First-principles data

AFQMC on cohesion (against r²SCAN+rVV10) predicts that SbAs3 (R3) has a correction by AFQMC to the cohesive energy of -0.16 eV per atom.
AFQMC on cohesion (against r²SCAN) gives NaCaN (F-43m) a correction by AFQMC to the cohesive energy of -0.14 eV per atom.
AFQMC on cohesion (against r²SCAN) gives KAgSe (P4/nmm) a correction by AFQMC to the cohesive energy of -0.02 eV per atom.
AFQMC on cohesion (against r²SCAN) predicts that CsAlO2 (Fd-3m) has a correction by AFQMC to the cohesive energy of 0.04 eV per atom.
AFQMC on cohesion (against r²SCAN+rVV10) predicts that BaAg2S2 (P-3m1) has a correction by AFQMC to the cohesive energy of -0.27 eV per atom.
AFQMC on cohesion (against r²SCAN) gives fluorite CaF2 a correction by AFQMC to the cohesive energy of -0.08 eV per atom.
AFQMC on cohesion (against r²SCAN) predicts that BeCN2 (P21/c) has a correction by AFQMC to the cohesive energy of -0.08 eV per atom.
AFQMC on cohesion (against r²SCAN) predicts that cotunnite-type SrH2 (Pnma) has a correction by AFQMC to the cohesive energy of -0.07 eV per atom.